Computed values

r²SCAN gives rock salt AlN with Zn on 4.17% of the cation sites and Ta on 2.08% of the cation sites (stress-free, one quasi-random Al45Zn2TaN48 cell) (remark: the same calculation in r2SCAN+rVV10 missed its lab check) an energy relative to the wurtzite phase of 352.1 meV per formula unit.
HSE06 on r2SCAN+rVV10 geometries gives Ca-Ta co-doped h-BN-like GaN (4.17% Ca, 2.08% Ta of cation sites), constrained to be planar (zero stress, one Ga$_{45}$Ca$_{2}$TaN$_{48}$ special quasirandom structure (SQS)) (remark: not checked against measurements) an energy relative to the wurtzite phase of 428.6 meV per formula unit.
HSE06 on r2SCAN+rVV10 geometries gives Dy-doped rocksalt AlN with 8.33% of the cation sites substituted (zero stress, one Al$_{44}$Dy$_{4}$N$_{48}$ special quasirandom structure (SQS)) (remark: the same calculation in r2SCAN+rVV10 missed its lab check) an energy relative to the wurtzite phase of 349.7 meV per formula unit.
HSE06 on r2SCAN+rVV10 geometries predicts that B-doped rocksalt AlN with 8.33% of the cation sites substituted (zero stress, one Al$_{44}$B$_{4}$N$_{48}$ special quasirandom structure (SQS)) (remark: the same calculation in r2SCAN+rVV10 missed its lab check) has an energy relative to the wurtzite phase of 366.0 meV per formula unit.